1. monoclinic LaY2C4 (C2/m): vdW-DF3-opt2 magnetic moment per atom 0.00 Bohr magnetons per atom
2. YHfPd6 (Fm-3m): r2SCAN magnetic moment per atom 0.00 Bohr magnetons per atom
3. tetragonal InS (indium monosulfide) (I4/mmm): r2SCAN+rVV10 magnetic moment per atom 0.00 Bohr magnetons per atom
4. orthorhombic BeSi4O9 (Cccm): HSE06 magnetic moment per atom 0.00 Bohr magnetons per atom
5. monoclinic SrThV2O8 (Pc): r2SCAN magnetic moment per atom 0.00 Bohr magnetons per atom
6. TiPt6Sn (P4/mmm): PBEsol magnetic moment per atom 0.00 Bohr magnetons per atom
7. hexagonal Ni5Ge3 (P-62m): r2SCAN magnetic moment per atom 0.00 Bohr magnetons per atom
8. trigonal GeAt2 (P-3m1): r2SCAN+rVV10 magnetic moment per atom 0.00 Bohr magnetons per atom
9. hexagonal In3O3(BO3) (P63/m): r2SCAN magnetic moment per atom 0.00 Bohr magnetons per atom
10. rhombohedral Pt3WO6 (R-3): r2SCAN magnetic moment per atom 0.00 Bohr magnetons per atom
11. orthorhombic La2Cu2O5 (Pbam): r2SCAN magnetic moment per atom 0.00 Bohr magnetons per atom
12. rhombohedral Ba2Pb2ZrO6 (R-3): r2SCAN magnetic moment per atom 0.00 Bohr magnetons per atom
13. tetragonal MgAs4 (P41212): HSEsol magnetic moment per atom 0.00 Bohr magnetons per atom
14. monoclinic BaCuVO4 (P21): r2SCAN+U magnetic moment per atom 0.00 Bohr magnetons per atom
15. tetragonal BaCo2Ge2 (I4/mmm): r2SCAN magnetic moment per atom 0.00 Bohr magnetons per atom
16. monoclinic Mo3C2 (C2/m): r2SCAN magnetic moment per atom 0.00 Bohr magnetons per atom
17. K10Mg4Ge4S17 (P-4b2): HSE06 magnetic moment per atom 0.00 Bohr magnetons per atom
18. orthorhombic GaZr2SbO8 (Immm): r2SCAN magnetic moment per atom 0.00 Bohr magnetons per atom
19. MnSc2GeO6 (R3): r2SCAN+U magnetic moment per atom 0.00 Bohr magnetons per atom
20. triclinic RbZrF5 (P-1): PBE0 magnetic moment per atom 0.00 Bohr magnetons per atom
21. LiBa4IrW2O12 (P4/mmm): r2SCAN+U magnetic moment per atom 0.00 Bohr magnetons per atom
22. monoclinic BiScS2 (C2/c): r2SCAN+rVV10 magnetic moment per atom 0.00 Bohr magnetons per atom
23. trigonal K2LaC6S2 (P-3m1): r2SCAN magnetic moment per atom 0.00 Bohr magnetons per atom
24. Li5Ag3Mg4Ge4Te16 (P-4): r2SCAN magnetic moment per atom 0.00 Bohr magnetons per atom